Within harmonic transition-state theory on optB88-vdW//rev-vdW-DF2, scission of surface-bound CH3C(C)CHCC into surface-bound CH3C(C)CHC and a carbon adatom on Ru(0001) (remark: the same calculation in rev-vdW-DF2 missed its lab check on barriers) is found to have a log10 of the forward rate coefficient in s⁻¹ at 200 °C of 1.7, a log10 of the forward rate coefficient in s⁻¹ at 300 °C of 3.7, a log10 of the forward rate coefficient in s⁻¹ at 400 °C of 5.1 and a log10 of the reverse reaction rate per site in s⁻¹ at unit coverages and 300 °C of -1.1.

the surface reaction CHNH2_ads → CHNH_ads + H_ads on single-crystal Mo(110) was studied in harmonic transition-state theory on r2SCAN+rVV10//rev-vdW-DF2 (remark: the same calculation in rev-vdW-DF2 missed its lab check on barriers), where its log10 of the forward rate coefficient in s⁻¹ at 200 °C equals 6.7, its log10 of the forward rate coefficient in s⁻¹ at 300 °C equals 7.8, its log10 of the forward rate coefficient in s⁻¹ at 400 °C equals 8.6 and its log10 of the reverse reaction rate per site in s⁻¹ at unit coverages and 300 °C equals -4.5.